DFT results

With GGA-PBE, we obtain for ZnSiN2 (space group P3m1) (at 6 GPa) (remark: without LO-TO splitting) a top zone-centre optical mode of 1015 cm⁻¹. Calculations on hexagonal manganese arsenide (MnAs) (space group P63/mmc, no. 194) (on the lattice of MnSb) with r²SCAN yield a calculated electronic band gap of 0.00 eV. Calculations on cubic ordered Sn0.75Si0.25C (space group P-43m, no. 215) with GGA-PBE yield a lowest zone-centre optic mode frequency (negative when imaginary) of 138.3 cm⁻¹, a ⟨ε∞⟩ of 9.490, a long-wavelength refractive index n∞ averaged over polarisation directions of 3.081 and a ne − no of 0.000. With GGA-PBEsol, we obtain for monoclinic ordered Sn0.5Si0.5O2 (space group P2, no. 3) (+1.5% uniaxial strain along [010], other dimensions held) (remark: doubtful) a reciprocal of the direction-averaged inverse hole effective mass of 5.046 m0. With SevenNet-l3i5 (machine-learned potential), we obtain for trigonal AuSbSeTe (space group P3m1, no. 156) (on the lattice of AgSbSeTe) a lowest zone-centre optic mode frequency (negative when imaginary) of 27.44 cm⁻¹. Calculations on 4H-SiC (space group P63mc) (+2.25% biaxial strain in the (0001) plane, other dimensions held) with HSE06@PBE yield a calculated direct band gap of 4.380 eV. When unstrained SiC (3C, F-43m) is measured, the smallest direct gap is 6.0 eV (298 K). With Stillinger-Weber (force field), we obtain for rhombohedral Cd5ZnS6 (space group R3, no. 146) (-3% biaxial strain in the (0001) plane, other dimensions held) a total energy per atom referenced to zero strain of 21.64 meV per atom and an average in-plane stress (σxx + σyy)/2 (tensile > 0) of -5.145 GPa. Calculations on monoclinic Li2TaNbO6 (space group C2, no. 5) (+2% uniaxial strain along [001]) with PET-MAD-S 1.6 (machine-learned potential) yield a volume of 12.1 Å³ per atom. Calculations on tetragonal Ca2AlTaO6 (space group I4/m, no. 87) with HSE06@PBE yield a calculated electronic band gap of 5.99 eV. Calculations on BP (space group Fm-3m) with DFT-LDA yield a density of states within about 0.2 eV of the Fermi energy of 0.377 states/eV per atom, a mean Fermi velocity ⟨vF⟩ of 10.72 10⁵ m/s and an E − EZB of 1045 meV per atom. Calculations on orthorhombic Ag5PS4I2 (space group Amm2, no. 38) (-1% biaxial strain in the (001) plane) with PET-OMat-S (machine-learned potential) (remark: without LO-TO splitting) yield a top zone-centre optical mode of 489 cm⁻¹. Calculations on FeF2 (space group P42/mnm) with GGA-PBEsol yield a transverse sound velocity vt of the polycrystalline aggregate of 2.757 km s⁻¹ and a θD from the mean sound velocity of 405.4 K. In experiments on FeF2 (P42/mnm), the Debye temperature is 298 K (powder, bulk sample, from Mössbauer data, Mössbauer spectroscopy). With DFT-LDA, we obtain for monoclinic ordered GeS0.25Se0.75 (space group Pm, no. 6) (-1% biaxial strain in the (001) plane) an average electron effective mass of 0.22 m0. Calculations on tetragonal BaFe9Sn4 (space group I4/mcm, no. 140) with GGA-PBE yield a total magnetic moment per atom of 1.44 Bohr magnetons per atom. With DFT-LDA, we obtain for a sheet of SrSnF2I2 (remark: doubtful) an electron affinity χ of 4.14 eV. Calculations on trigonal ordered Cd0.5Hg0.5Te (space group P3m1, no. 156) (at 1 GPa) with MACE-MPA-0+D3(BJ) (machine-learned potential) yield a lowest zone-centre optic mode frequency (negative when imaginary) of 20.36 cm⁻¹. Calculations on monoclinic AlB2N2Sb (space group Cm, no. 8) with GGA-PBEsol yield a mean first-shell distance at the Sb site of 2.293 Å. Calculations on a freestanding sheet of PbZrSe2Te with r²SCAN (remark: doubtful) yield an IP of 6.24 eV. With GGA-PBEsol, we obtain for rhombohedral B2NP (space group R3m, no. 160) a mass per unit volume of 3.177 g cm⁻³, a ⟨dNN⟩ of 1.683 Å, a unit-cell parameter a of 2.892 Å, a cell parameter along the c axis of 14.42 Å and a mean first-shell distance at the B site of 1.750 Å. With PBE0, we obtain for germanium (Ge) a calculated electronic band gap of 0.75 eV. With GGA-PBEsol, we obtain for CdZn2In2O6 (space group R3m) a calculated electronic band gap of 0.34 eV. Calculations on orthorhombic Sn2ZrTiO6 (space group Pmm2, no. 25) (+3% uniaxial strain along [010], other dimensions held) with GGA-PBEsol (remark: doubtful) yield a reciprocal of the direction-averaged inverse hole effective mass of 0.501 m0. Calculations on TaAs2 (space group I4/mmm) with GGA-PBEsol yield a heat of formation of -0.31 eV per atom. Calculations on cubic PtGeAs (space group F-43m, no. 216) with GGA-PBE yield a compression modulus of 120 GPa.